First-principles data

According to r²SCAN, CaMg4Ag2 (Cmmm) has an Ag 4d PDOS per atom integrated over occupied states of 9.9 and an occupied Ag 4d band centre relative to EF of -5.22 eV. According to r²SCAN, CsRbAuF6 (Cm, no. 8) has a Cs 5p PDOS per atom integrated over occupied states of 5.9, a centroid of the occupied Cs 5p PDOS (E_VBM = 0) of -5.57 eV, a Rb 4p PDOS per atom integrated over occupied states of 6.0, a centroid of the occupied Rb 4p PDOS (E_VBM = 0) of -8.56 eV, an Au 5d PDOS per atom integrated over occupied states of 8.3 and a centroid of the occupied Au 5d PDOS (E_VBM = 0) of -4.83 eV. At the r²SCAN level, MgMn3Ru3P4 (P-6m2) shows a Mn 3d PDOS per atom integrated over occupied states of 5.7, an occupied Mn 3d band centre relative to EF of -2.83 eV, a Ru 4d PDOS per atom integrated over occupied states of 7.5, an occupied Ru 4d band centre relative to EF of -3.15 eV, a P 3p PDOS per atom integrated over occupied states of 3.8 and an occupied P 3p band centre relative to EF of -5.11 eV. According to r²SCAN, Sc2GaB2 (Cmmm, no. 65) has a Sc 3d PDOS per atom integrated over occupied states of 1.9, an occupied Sc 3d band centre relative to EF of -2.22 eV, a Ga 4s PDOS per atom integrated over occupied states of 1.1, an occupied Ga 4s band centre relative to EF of -6.79 eV, a Ga 4p PDOS per atom integrated over occupied states of 2.3 and an occupied Ga 4p band centre relative to EF of -2.65 eV. According to r²SCAN, In2GaSn (Fm-3m, no. 225) has a Ga 4p PDOS per atom integrated over occupied states of 1.6, an occupied Ga 4p band centre relative to EF of -3.53 eV, a Sn 5s PDOS per atom integrated over occupied states of 1.5, an occupied Sn 5s band centre relative to EF of -6.55 eV, a Sn 5p PDOS per atom integrated over occupied states of 2.3 and an occupied Sn 5p band centre relative to EF of -3.19 eV. According to r²SCAN, SrCaMgIn (F-43m, no. 216) has an In 5s PDOS per atom integrated over occupied states of 1.6, an occupied In 5s band centre relative to EF of -5.15 eV, an In 5p PDOS per atom integrated over occupied states of 3.6 and an occupied In 5p band centre relative to EF of -1.15 eV. At the r²SCAN level, Ti3GaN (P4/mbm, no. 127) shows a N 2p PDOS per atom integrated over occupied states of 4.2 and an occupied N 2p band centre relative to EF of -5.48 eV. At the r²SCAN level, YTa4C4 (I4/m) shows an Y 4d PDOS per atom integrated over occupied states of 2.2, a Ta 5d PDOS per atom integrated over occupied states of 3.7, a C 2p PDOS per atom integrated over occupied states of 3.3 and an occupied C 2p band centre relative to EF of -4.69 eV. At the r2SCAN+rVV10 level, RbK2NaCl4 (Cmcm, no. 63) shows a Rb 4p PDOS per atom integrated over occupied states of 6.0, a centroid of the occupied Rb 4p PDOS (E_VBM = 0) of -8.62 eV, a K 3p PDOS per atom integrated over occupied states of 6.0, a centroid of the occupied K 3p PDOS (E_VBM = 0) of -10.92 eV, a Cl 3p PDOS per atom integrated over occupied states of 5.8 and a centroid of the occupied Cl 3p PDOS (E_VBM = 0) of -0.67 eV. At the r²SCAN level, Sc3Co (P2_12_12_1, no. 19) shows a Sc 3d PDOS per atom integrated over occupied states of 1.9, an occupied Sc 3d band centre relative to EF of -1.34 eV, a Co 3d PDOS per atom integrated over occupied states of 8.0 and an occupied Co 3d band centre relative to EF of -1.77 eV. At the r²SCAN level, Sc6NS5 (C2/m, no. 12) shows a Sc 3d PDOS per atom integrated over occupied states of 1.8, an occupied Sc 3d band centre relative to EF of -3.28 eV, a N 2p PDOS per atom integrated over occupied states of 4.2, an occupied N 2p band centre relative to EF of -4.54 eV, a S 3p PDOS per atom integrated over occupied states of 4.8 and an occupied S 3p band centre relative to EF of -5.42 eV. According to r2SCAN+U, TlNiO3 (P21/c) has an O 2p PDOS per atom integrated over occupied states of 4.9 and a centroid of the occupied O 2p PDOS (E_VBM = 0) of -2.99 eV. At the r²SCAN level, La2Ni4Sn3Sb (P-4m2) shows a La 5d PDOS per atom integrated over occupied states of 2.2, an occupied La 5d band centre relative to EF of -2.48 eV, a La 4f PDOS per atom integrated over occupied states of 0.2, an occupied La 4f band centre relative to EF of -1.64 eV, a Ni 3d PDOS per atom integrated over occupied states of 8.9 and an occupied Ni 3d band centre relative to EF of -1.79 eV. At the r²SCAN level, Ni9AlB8 (Cmcm, no. 63) shows a Ni 3d PDOS per atom integrated over occupied states of 8.8, an occupied Ni 3d band centre relative to EF of -2.56 eV, an Al 3p PDOS per atom integrated over occupied states of 2.2, an occupied Al 3p band centre relative to EF of -4.40 eV, a B 2p PDOS per atom integrated over occupied states of 2.7 and an occupied B 2p band centre relative to EF of -6.07 eV. According to r²SCAN, CaYCu4 (Imm2, no. 44) has an Y 4d PDOS per atom integrated over occupied states of 2.3, an occupied Y 4d band centre relative to EF of -2.37 eV, a Cu 3d PDOS per atom integrated over occupied states of 9.8 and an occupied Cu 3d band centre relative to EF of -3.14 eV. At the r2SCAN+rVV10 level, BaAgSeI (R-3m, no. 166) shows an Ag 4d PDOS per atom integrated over occupied states of 9.9, a centroid of the occupied Ag 4d PDOS (E_VBM = 0) of -3.18 eV, a Ba 5p PDOS per atom integrated over occupied states of 6.0, a centroid of the occupied Ba 5p PDOS (E_VBM = 0) of -12.47 eV, a Se 4p PDOS per atom integrated over occupied states of 5.2 and a centroid of the occupied Se 4p PDOS (E_VBM = 0) of -2.08 eV. According to r²SCAN, BaZnIn4 (Cmcm) has an In 5p PDOS per atom integrated over occupied states of 2.2 and an occupied In 5p band centre relative to EF of -2.84 eV. According to r²SCAN, Mg3Ga12Sn (P4/mmm, no. 123) has a Ga 4s PDOS per atom integrated over occupied states of 1.3, an occupied Ga 4s band centre relative to EF of -5.53 eV, a Ga 4p PDOS per atom integrated over occupied states of 2.1, an occupied Ga 4p band centre relative to EF of -3.97 eV, a Sn 5s PDOS per atom integrated over occupied states of 1.5 and an occupied Sn 5s band centre relative to EF of -6.49 eV. At the r²SCAN level, ScHfIrGa (P4mm) shows a Ga 4s PDOS per atom integrated over occupied states of 1.2, an occupied Ga 4s band centre relative to EF of -7.18 eV, a Ga 4p PDOS per atom integrated over occupied states of 2.4 and an occupied Ga 4p band centre relative to EF of -3.20 eV. According to r²SCAN, ScHfRuCu (P4mm) has a Sc 3d PDOS per atom integrated over occupied states of 1.8, an occupied Sc 3d band centre relative to EF of -2.08 eV, a Hf 5d PDOS per atom integrated over occupied states of 3.0, an occupied Hf 5d band centre relative to EF of -2.74 eV, a Ru 4d PDOS per atom integrated over occupied states of 7.4 and an occupied Ru 4d band centre relative to EF of -2.55 eV. According to r²SCAN, Ca5Si2N6 (C2/c, no. 15) has a Si 3p PDOS per atom integrated over occupied states of 1.1, a centroid of the occupied Si 3p PDOS (E_VBM = 0) of -3.87 eV, a N 2p PDOS per atom integrated over occupied states of 4.7 and a centroid of the occupied N 2p PDOS (E_VBM = 0) of -2.16 eV. At the r2SCAN+rVV10 level, C12H34Cl2N4O2P2Pt (P-1) shows a Cl 3p PDOS per atom integrated over occupied states of 5.7 and a centroid of the occupied Cl 3p PDOS (E_VBM = 0) of -0.73 eV. According to r²SCAN, Rb4Mg2PbSn (Amm2, no. 38) has a Rb 4p PDOS per atom integrated over occupied states of 6.0, a centroid of the occupied Rb 4p PDOS (E_VBM = 0) of -12.58 eV, a Pb 6s PDOS per atom integrated over occupied states of 1.8, a centroid of the occupied Pb 6s PDOS (E_VBM = 0) of -7.91 eV, a Pb 6p PDOS per atom integrated over occupied states of 4.0 and a centroid of the occupied Pb 6p PDOS (E_VBM = 0) of -0.79 eV. According to r²SCAN, Mg6In5Ge (P2/m, no. 10) has an In 5s PDOS per atom integrated over occupied states of 1.5, an occupied In 5s band centre relative to EF of -5.47 eV, an In 5p PDOS per atom integrated over occupied states of 2.8, an occupied In 5p band centre relative to EF of -3.07 eV, a Ge 4s PDOS per atom integrated over occupied states of 1.8 and an occupied Ge 4s band centre relative to EF of -8.01 eV. According to r²SCAN, V4Cr3Co (Pmmm, no. 47) has a V 3d PDOS per atom integrated over occupied states of 3.9, an occupied V 3d band centre relative to EF of -1.90 eV, a Cr 3d PDOS per atom integrated over occupied states of 5.2, an occupied Cr 3d band centre relative to EF of -1.77 eV, a Co 3d PDOS per atom integrated over occupied states of 7.7 and an occupied Co 3d band centre relative to EF of -2.92 eV. According to r2SCAN+rVV10, Sr2(CN2)I2 (C2/m, no. 12) has a C 2p PDOS per atom integrated over occupied states of 1.9, a centroid of the occupied C 2p PDOS (E_VBM = 0) of -4.47 eV, a N 2p PDOS per atom integrated over occupied states of 4.1, a centroid of the occupied N 2p PDOS (E_VBM = 0) of -2.72 eV, an I 5p PDOS per atom integrated over occupied states of 5.7 and a centroid of the occupied I 5p PDOS (E_VBM = 0) of -1.12 eV. According to r²SCAN, Ti2AuGa2 (P4/mbm, no. 127) has a Ti 3d PDOS per atom integrated over occupied states of 2.9, an occupied Ti 3d band centre relative to EF of -1.60 eV, an Au 5d PDOS per atom integrated over occupied states of 9.5, an occupied Au 5d band centre relative to EF of -5.60 eV, a Ga 4s PDOS per atom integrated over occupied states of 1.2 and an occupied Ga 4s band centre relative to EF of -7.43 eV. According to r2SCAN+rVV10, ZnInSb2 (I-42d, no. 122) has a Zn 3d PDOS per atom integrated over occupied states of 10, an occupied Zn 3d band centre relative to EF of -6.87 eV, an In 5s PDOS per atom integrated over occupied states of 1.2, an occupied In 5s band centre relative to EF of -5.57 eV, an In 5p PDOS per atom integrated over occupied states of 1.9 and a Sb 5s PDOS per atom integrated over occupied states of 1.7. According to r2SCAN+U, Pu(SO4)2 (R3, no. 146) has a Pu 6d PDOS per atom integrated over occupied states of 1.3, a centroid of the occupied Pu 6d PDOS (E_VBM = 0) of -4.52 eV, a Pu 5f PDOS per atom integrated over occupied states of 4.7, a centroid of the occupied Pu 5f PDOS (E_VBM = 0) of -1.47 eV, a S 3p PDOS per atom integrated over occupied states of 1.2 and a centroid of the occupied S 3p PDOS (E_VBM = 0) of -6.00 eV. At the r²SCAN level, K2ScSi4O10F (I4/m, no. 87) shows an O 2p PDOS per atom integrated over occupied states of 5.2, a centroid of the occupied O 2p PDOS (E_VBM = 0) of -2.69 eV, a F 2p PDOS per atom integrated over occupied states of 5.6 and a centroid of the occupied F 2p PDOS (E_VBM = 0) of -3.38 eV. According to r²SCAN, Ba3ZnGe2O8 (P-3m1) has a Ge 4p PDOS per atom integrated over occupied states of 1.0, a centroid of the occupied Ge 4p PDOS (E_VBM = 0) of -3.18 eV, an O 2p PDOS per atom integrated over occupied states of 5.2 and a centroid of the occupied O 2p PDOS (E_VBM = 0) of -1.52 eV. According to r²SCAN, Mn2Fe5Al (I4/mmm, no. 139) has a Mn 3d PDOS per atom integrated over occupied states of 5.6, an occupied Mn 3d band centre relative to EF of -3.28 eV, a Fe 3d PDOS per atom integrated over occupied states of 6.8, an occupied Fe 3d band centre relative to EF of -2.69 eV, an Al 3p PDOS per atom integrated over occupied states of 2.7 and an occupied Al 3p band centre relative to EF of -3.87 eV.